Calculated properties

Crystal & Case & Theory & Remark & Length of the Hf–N bond [Å] & Smallest bonded Hf–C distance [Å] & Longest Hf–C bond length [Å] & Hf(adsorbate)-O(surface) bond distance [Å] & Height h above the top non-H atom of the adsorbate-free slab [Å] \\
\hline
α-cristobalite SiO2(101) with 4.9 single silanols per nm² & Hf atom (in C12H16HfN; bonded to N and 10 C, and to O of the surface) of the adsorbed product of the step O-Hf(MeCp)2(OMe)* + NH3 → O-Hf(MeCp)2(NH2)* + MeOH (earlier: Hf(MeCp)2Me(OMe) binds at O-H and loses Me as CH4), coverage 0.61 per nm² & r2SCAN+rVV10 & the product may have lower forms & 2.11 & 2.48 & 2.59 & 2.00 & 2.0 \\